With GGA-PBE, we obtain for In<sub>6</sub>AlGaN<sub>8</sub> (indium aluminum gallium nitride) (Pm) an E<sub>mix</sub> (ref. In<sub>3</sub>GaN<sub>4</sub> and In<sub>3</sub>AlN<sub>4</sub>, both Pm) of 0.444 meV atom⁻¹.